Calculated properties

aqueous [MoOF4(OH)]²⁻ (octahedral, doublet) was studied in ωB97M-V/SMD//B3LYP-D4 with no outer waters, where its HOMO energy level (E_HOMO) equals -8.205 eV, its energy of the lowest unoccupied molecular orbital (which may be diffuse) equals 0.789 eV, its implicit solvation energy equals -867.5 kJ mol⁻¹ and its μ (center-of-mass origin) equals 3.52 D.

Within ωB97M-V/SMD//B3LYP-D4 with no outer waters, [Al(C₂H₃O₂)₃(H₂O)₃] in water (octahedral, singlet, ligand bound by 3 carboxyl O; ligand, in any protonation state: acetate) is found to have a HOMO energy level (E_HOMO) of -10.514 eV, an energy of the lowest unoccupied molecular orbital (which may be diffuse) of 0.584 eV, an implicit solvation energy of -88.6 kJ mol⁻¹ and a dipole moment of 2.59 D.

aqueous [Ni(C2H3N3)(H2O)5]²⁺ (octahedral, triplet, ligand bound by 1 ring N, protonated at ring N; ligand, in any protonation state: 1,2,3-triazole) was studied in ωB97M-V/SMD//B3LYP-D4 with no outer waters (remark: a structure keeps a stray imaginary mode), where its HOMO energy level (E_HOMO) equals -10.389 eV, its energy of the lowest unoccupied molecular orbital (which may be diffuse) equals 0.445 eV, its implicit solvation energy equals -821.9 kJ mol⁻¹ and its μ (center-of-mass origin) equals 3.75 D.

[Ge(OH)₃(H₂O)₂]⁺ in aqueous solution (trigonal bipyramid, spin singlet) was studied in ωB97M-V/SMD//B3LYP-D4 with no outer waters, where its HOMO energy level (E_HOMO) equals -11.802 eV, its energy of the lowest unoccupied molecular orbital (which may be diffuse) equals 0.282 eV, its implicit solvation energy equals -369.7 kJ mol⁻¹ and its μ (center-of-mass origin) equals 2.93 D.

[Al(OH)₄]⁻ in aqueous solution (T-4 geometry, singlet spin state) was studied in ωB97M-V/SMD//B3LYP-D4 with no outer waters, where its HOMO energy level (E_HOMO) equals -10.343 eV, its energy of the lowest unoccupied molecular orbital (which may be diffuse) equals 0.664 eV, its implicit solvation energy equals -310.9 kJ mol⁻¹ and its μ (center-of-mass origin) equals 5.08 D.

Within ωB97M-V/SMD//B3LYP-D4 with no outer waters, [Au(C₃H₄N₂)(OH)] in water (linear, singlet, ligand bound by 1 ring N, protonated at ring N; ligand, in any protonation state: imidazole) is found to have a HOMO energy level (E_HOMO) of -9.331 eV, an energy of the lowest unoccupied molecular orbital (which may be diffuse) of 1.073 eV, an implicit solvation energy of -92.9 kJ mol⁻¹ and a dipole moment of 14.26 D.

Within ωB97M-V/SMD//B3LYP-D4 with no outer waters, [BiCl₂(H₂O)₆]⁺ in aqueous solution (triangular dodecahedron, spin multiplicity 1) is found to have a HOMO energy level (E_HOMO) of -9.900 eV, an energy of the lowest unoccupied molecular orbital (which may be diffuse) of 0.467 eV, an implicit solvation energy of -375.2 kJ mol⁻¹ and a μ (center-of-mass origin) of 13.73 D.

Within ωB97M-V/SMD//B3LYP-D4 with no outer waters, [Cu(C₅H₅N)(H₂O)₄]2+ (solvent: water) (square pyramidal, doublet, ligand bound by 1 ring N; ligand, in any protonation state: pyridine) is found to have a HOMO energy level (E_HOMO) of -10.191 eV, an energy of the lowest unoccupied molecular orbital (which may be diffuse) of -1.171 eV, an implicit solvation energy of -834.1 kJ mol⁻¹ and a μ (center-of-mass origin) of 7.37 D.

Within ωB97M-V/SMD//B3LYP-D4 with no outer waters, aqueous [LaF(OH)(H2O)6]⁺ (distorted dodecahedral, singlet) is found to have a HOMO energy level (E_HOMO) of -10.192 eV, an energy of the lowest unoccupied molecular orbital (which may be diffuse) of 0.346 eV, an implicit solvation energy of -418.0 kJ mol⁻¹ and a μ (center-of-mass origin) of 3.21 D.

Within ωB97M-V/SMD//B3LYP-D4 with no outer waters, aqueous [In(C3H3NS)(H2O)5]³⁺ (octahedral, singlet, ligand bound by 1 ring N; ligand, in any protonation state: thiazole) is found to have a HOMO energy level (E_HOMO) of -10.181 eV, an energy of the lowest unoccupied molecular orbital (which may be diffuse) of -0.151 eV, an implicit solvation energy of -1802.0 kJ mol⁻¹ and a μ (center-of-mass origin) of 14.84 D.

[Ca(NO₃)(H₂O)₆]⁺ in aqueous solution (distorted dodecahedral, singlet, ligand bound by 2 O; ligand, in any protonation state: nitrate) was studied in ωB97M-V/SMD//B3LYP-D4 with no outer waters, where its HOMO energy level (E_HOMO) equals -10.458 eV, its energy of the lowest unoccupied molecular orbital (which may be diffuse) equals 0.400 eV, its implicit solvation energy equals -383.0 kJ mol⁻¹ and its μ (center-of-mass origin) equals 15.87 D.

Within ωB97M-V/SMD//B3LYP-D4 with no outer waters, [Co(C₄H₂O₄)(H₂O)₅] in water (octahedral, quartet, ligand bound by 1 carboxyl O; ligand, in any protonation state: maleate) is found to have a HOMO energy level (E_HOMO) of -9.547 eV, an energy of the lowest unoccupied molecular orbital (which may be diffuse) of 0.593 eV, an implicit solvation energy of -217.5 kJ mol⁻¹ and a dipole moment of 16.74 D.

[Ba(HO₂)(H₂O)₈]⁺ in aqueous solution (capped square antiprismatic, singlet, ligand bound by 1 O, protonated at O; ligand, in any protonation state: peroxide) was studied in ωB97M-V/SMD//B3LYP-D4 with no outer waters, where its HOMO energy level (E_HOMO) equals -8.972 eV, its energy of the lowest unoccupied molecular orbital (which may be diffuse) equals 0.301 eV, its implicit solvation energy equals -339.3 kJ mol⁻¹ and its μ (center-of-mass origin) equals 11.66 D.

[Hf(SO₄)(OH)₂(H₂O)₃] in water (distorted octahedral, singlet, ligand bound by 1 sulfuryl O; ligand, in any protonation state: sulfate) was studied in ωB97M-V/SMD//B3LYP-D4 with no outer waters, where its HOMO energy level (E_HOMO) equals -10.222 eV, its energy of the lowest unoccupied molecular orbital (which may be diffuse) equals 0.561 eV, its implicit solvation energy equals -272.3 kJ mol⁻¹ and its dipole moment equals 20.81 D.

Within ωB97M-V/SMD//B3LYP-D4 with no outer waters, [Ag(C₃H₄N₂)(OH)] in water (linear, singlet, ligand bound by 1 ring N, protonated at ring N; ligand, in any protonation state: pyrazole) is found to have a HOMO energy level (E_HOMO) of -9.378 eV, an energy of the lowest unoccupied molecular orbital (which may be diffuse) of 0.803 eV, an implicit solvation energy of -98.1 kJ mol⁻¹ and a dipole moment of 12.13 D.

Within ωB97M-V/SMD//B3LYP-D4 with no outer waters, [Cu(CH₂N₅)₂(H₂O)₃] in water (square pyramidal, doublet, ligand bound by 2 ring N; ligand, in any protonation state: 5-aminotetrazolate) is found to have a HOMO energy level (E_HOMO) of -9.235 eV, an energy of the lowest unoccupied molecular orbital (which may be diffuse) of -0.689 eV, an implicit solvation energy of -204.0 kJ mol⁻¹ and a dipole moment of 14.81 D.